DFT results

An In atom (bonded to 5 O; 3.59 Å from the defect) at an O vacancy holding one H (charge +1; as H on metal; the missing O was bonded to 2 In and 1 Zn; nearest metals In at 1.7 Å, In at 2.4 Å, Ga at 3.1 Å, Zn at 3.3 Å and In at 3.6 Å) in amorphous InGaZnO4 of low density (4.75 g/cm³) was studied in LAK on r2SCAN geometries (remark: such values missed their lab check, which had only other elements; a learned potential made the glass), where its quadrupole coupling C_Q of ¹¹⁵In equals 342 MHz.